DFT results

WC run on TaNb₂Al₉ [No. 71], (001) facet, film thickness 5.7 Å finished: DOS near EF (about ±0.2 eV) = 0.671 states/eV per atom
DFT (r2SCAN) run on Sc₂Ge₂S₅ [No. 164], isolated sheet, 1L finished: EA = 4.97 eV
DFT (r2SCAN) run on BaCoMnGe₂ [No. 43], (010) facet, film thickness 5.3 Å (remark: doubtful) finished: DOS near EF (about ±0.2 eV) = 0.700 states/eV per atom, spin polarization P close to the Fermi level = -12.96 %
PBE+D3(BJ) run on CuSnO₂ [No. 99], isolated sheet, 3-layer (remark: doubtful) finished: DOS near EF (about ±0.2 eV) = 0.321 states/eV per atom